Simulation summary

the hexagonal PdCu2Sn2(11-20) surface in P-6m2, no. 187 (8.8 Å film) was studied in PET-OMat-S (machine-learned potential), where its surface energy per unit area equals 0.69 J/m^2.
The (10-10) surface of TiCoGe in P63mc (13.7 Å film) was studied in PBEsol, where its surface energy per unit area equals 2.59 J/m^2.
the orthorhombic Cd3ZnTe4(110) surface in Pmc21, no. 26 (8.6 Å film) was studied in r²SCAN, where its surface energy per unit area equals 0.35 J/m^2.
Within r2SCAN+SOC, the tetragonal Ta4Mo(001) surface in I4/mmm, no. 139 (8.2 Å film) (remark: doubtful: it includes the strain energy of another functional's geometry) is found to have a surface energy per unit area of 3.06 J/m^2.
Within LDA, the CrB-type manganese monoboride(001) surface (4.4 Å film) (remark: doubtful: it includes the strain energy of another functional's geometry) is found to have a surface energy per unit area of 3.82 J/m^2.
the monoclinic Sr2SnS3(001) surface in C2/c, no. 15 (11.9 Å film) was studied in r²SCAN, where its surface energy per unit area equals 0.45 J/m^2.
the monoclinic MgPd3P(010) surface in P21/m, no. 11 (5.9 Å film) was studied in r2SCAN+rVV10, where its surface energy per unit area equals 1.33 J/m^2.
Within HSE06, the (110) surface of TaMoN in P4/nmm (4.3 Å film) (remark: doubtful: it includes the strain energy of another functional's geometry) is found to have a surface energy per unit area of 2.50 J/m^2.
Within BEEF-vdW, the tetragonal CaCo2Sn2(101) surface in I4/mmm, no. 139 (11.7 Å film) (remark: doubtful: it includes the strain energy of another functional's geometry) is found to have a surface energy per unit area of 1.11 J/m^2.
the orthorhombic Ag3SiTe4(110) surface in Pmn21, no. 31 (11.3 Å film) was studied in HSE03 (remark: doubtful: it includes the strain energy of another functional's geometry), where its surface energy per unit area equals 0.14 J/m^2.
the monoclinic W3Al8(100) surface in C2/m, no. 12 (8.9 Å film) was studied in PET-MAD-S 1.6 (machine-learned potential), where its surface energy per unit area equals 2.36 J/m^2.
Within PBEsol, the monoclinic Pd4CuSn(010) surface in C2/m, no. 12 (8.6 Å film) is found to have a surface energy per unit area of 1.71 J/m^2.
Within PET-OMat-S (machine-learned potential), the tetragonal BeAg2SnSe4(100) surface in I-4, no. 82 (11.8 Å film) is found to have a surface energy per unit area of 0.55 J/m^2.
The (110) surface of Mg2YAg in F-43m (9.9 Å film) was studied in SevenNet-0 (machine-learned potential), where its surface energy per unit area equals 0.57 J/m^2.
Within HSE06, the (11-20) surface of Ti4BiN2S in P-6m2 (6.4 Å film) (remark: doubtful: it includes the strain energy of another functional's geometry) is found to have a surface energy per unit area of 1.42 J/m^2.
the orthorhombic Ag2Cu7Al3(010) surface in Imm2, no. 44 (11.1 Å film) was studied in EAM (force field), where its surface energy per unit area equals 1.50 J/m^2.